Computed values

With HSE06 ΔSCF on r²SCAN+rVV10 geometries, we obtain for a C atom (in C2H6Al; bonded to 3 H and Al; one of 2 alike) of reacted AlMe3 (split into C2H6Al (on O) and CH3 (on Si)) on amorphous SiO2 with 4.1 OH per nm² (coverage 0.69 per nm²) (remark: not checked against measurements; one small patch, and a learned potential made the glass; the surface is metastable, as it has a lower form; other products may be lower) a core-level C 1s binding-energy shift (relative to C bonded to 3 H and Al in gaseous AlMe3) of -0.60 eV.
Calculations on a C atom (bonded to 3 H and C; 1.6 Å above the adsorbate-free surface's top heavy atom) of intact adsorbed ZnEt2 on hydroxylated monoclinic HfO2(-111), with 2.3 terminal OH and 2.3 bridging OH per nm² (coverage 0.76 per nm²) with r²SCAN ΔSCF on r²SCAN+rVV10 geometries (remark: not checked against measurements) yield a core-level C 1s binding-energy shift (relative to C bonded to 3 H and C in gaseous ZnEt2) of -0.88 eV, an initial-state part of the C 1s shift (relative to C bonded to 3 H and C in gaseous ZnEt2) of 0.30 eV and a final-state (screening) part of the C 1s shift (relative to C bonded to 3 H and C in gaseous ZnEt2) of -1.18 eV.
With r²SCAN ΔSCF on r²SCAN+rVV10 geometries, we obtain for a C atom (in C11H13Hf; bonded to H, 2 C and Hf; one of 10 alike) of reacted HfCp2Me2 (split into C11H13Hf (on O) and CH3 (on Ru)) on O(2×2)/Ru(0001) surface with hcp-site O at 1/4 ML coverage (adsorption density 0.99 nm⁻²) (remark: not checked against measurements; other products may be lower) a core-level C 1s binding-energy shift (relative to C bonded to H, 2 C and Hf in gaseous HfCp2Me2, after adding the adsorbate-free surface's work function) of -0.22 eV, an initial-state part of the C 1s shift (relative to C bonded to H, 2 C and Hf in gaseous HfCp2Me2, after adding the adsorbate-free surface's work function) of 1.32 eV and a final-state (screening) part of the C 1s shift (relative to C bonded to H, 2 C and Hf in gaseous HfCp2Me2, after adding the adsorbate-free surface's work function) of -1.54 eV.